Computed values

With DFT-r2SCAN, we obtain for extra H atom at an interstitial site near the amorphous HfO2/amorphous SiO2 interface (depth of 1.8 Å in amorphous HfO2 from interface 1, 1 O neighbor(s) in charge state +1, 2 Hf neighbor(s) in charge state -1) (remark: one site in one model; its depth differs with its charge; the same calculation in HSE06 missed its lab check) a transition level above valence band of amorphous HfO2 (+1/-1) of 3.07 eV.

With DFT-HSE06, we obtain for oxygen vacancy with incorporated hydrogen near the interface between amorphous HfO2 and the amorphous Al2O3 beneath it (within non-crystalline Al2O3, 0.1 Å from interface no. 1) (remark: one site in one model; a metastable level; the passivant doesn't stay bonded at the defect; a nearby site is lower; a lower state of another sort isn't counted; includes a wider rearrangement of the stack; this method missed its lab check) a transition level above valence band of amorphous HfO2 (+2/+1) of 2.00 eV.